CuLi2InF6 (R3)
functional: SevenNet-0 (machine-learned potential)
remark: without LO-TO splitting
highest optical phonon frequency at Γ: 419 1/cm

Y6ScAlN8 (P2/m, #10)
functional: r2SCAN meta-GGA
calculated VBM–CBM gap: 0.61 eV

YTiZrIr2 (I-4m2, #119)
functional: HSE06 hybrid DFT
bulk modulus: 151 GPa

Mg2Cd4Se2S3Te (Cm), +3.6% shear strain between [100] and [010]
functional: DFT (PBEsol)
calculated VBM–CBM gap: 0.79 eV

Lu3ZrRu4 (C2/m, #12)
functional: r²SCAN+D3(BJ)-ATM+SOC
mean density of states in a window of roughly ±0.4 eV centred on EF: 0.726 states/eV per atom

SrFeN2 (Cmce, #64), biaxially strained by +1.5% in the (100) plane
functional: r2SCAN meta-GGA
mean density of states in a window of roughly ±0.4 eV centred on EF: 0.601 states/eV per atom
strain energy per atom: 3.841 meV/atom
mean in-plane stress σ∥ (positive = tensile): 3.067 GPa

C6H3F3 (C2/c, #15), under an applied pressure of 3 GPa
functional: HSE06+D3
calculated VBM–CBM gap: 5.41 eV

TiMn2Fe5 (I4/mmm, #139), under an applied pressure of 10 GPa
functional: DFT (PBEsol)
remark: doubtful
volume: 10.4 Å³/atom

Y2CoIr2Au (C2/m, #12)
functional: MACE-MPA-0 (machine-learned potential)
arithmetic mean of the Voigt and Reuss shear moduli: 49.64 GPa
VRH Young's modulus: 133.4 GPa
ν (Hill average): 0.344
aggregate compressional wave velocity VP: 4.090 km s⁻¹
shear sound speed (polycrystalline): 1.994 km s⁻¹
Debye temperature (elastic): 253.8 K

ErAuAg (I4mm, #107)
functional: HSE06 hybrid DFT
magnetization M: 1.01 μB per atom

Ta3PdPt2 (P4/mmm)
functional: MACE-MPA-0 (machine-learned potential)
bulk modulus: 249 GPa

Ti5MoRh4 (P4/mmm, #123)
functional: DFT-LDA
formation energy per atom: -0.67 eV atom⁻¹

In7P6Sb (Cm)
functional: PET-OMAD-S (machine-learned potential)
volume: 26.5 Å³/atom

Ti5NbIr6 (Immm, #71)
functional: r2SCAN meta-GGA
formation energy per atom: -0.93 eV atom⁻¹

Sc4Bi3Te (Cmmm)
functional: TM
mean density of states in a window of roughly ±0.2 eV centred on EF: 0.344 states/eV per atom

Hg5S4Te (I-4, #82)
functional: r2SCAN meta-GGA
formation energy per atom: -0.18 eV atom⁻¹